First-principles data

With r2SCAN, we obtain for HgMg3S2Se2 [Pmm2] a density of 4.090 g/cm³, a mean distance to the nearest neighbour of 2.503 Å, a lattice constant a of 4.157 Å, a lattice constant b of 4.167 Å, a lattice constant c of 11.62 Å and a mean distance from the Mg site to its 4 nearest neighbours of 2.513 Å.

With PBE, we obtain for CoVSi2 [Pmmm] a density of 5.836 g/cm³, a mean distance to the nearest neighbour of 2.486 Å, a lattice constant a of 3.276 Å, a lattice constant b of 3.741 Å, a lattice constant c of 3.855 Å and a mean distance from the Co site to its 12 nearest neighbours of 2.567 Å.